{"formula": "monoclinic HfO2", "sg": "P21/c", "case": "Nb on Hf's site next to interstitial N, in its lowest form at each charge", "xc": "hybrid DFT (HSE06)", "remark": "not checked against measurements", "E_f(strained) − E_f(unstrained) for q = +2 at EF = E_VBM, hydrostatic ΔV/V0 = -1.5% [meV]": -4, "E_f(strained) − E_f(unstrained) for q = +2 at EF = E_VBM, hydrostatic ΔV/V0 = +1.5% [meV]": -23, "change in defect formation energy at -2% biaxial strain in the (001) plane for charge state +2, with the Fermi level at the VBM [meV]": -4, "change in defect formation energy at +2% biaxial strain in the (001) plane for charge state +2, with the Fermi level at the VBM [meV]": -73, "formation energy change ΔE_form at the VBM for defect charge +2 (uniaxial stress ∥ [100], -1% strain) [meV]": -60, "formation energy change ΔE_form at the VBM for defect charge +2 (uniaxial stress ∥ [100], +1% strain) [meV]": 56}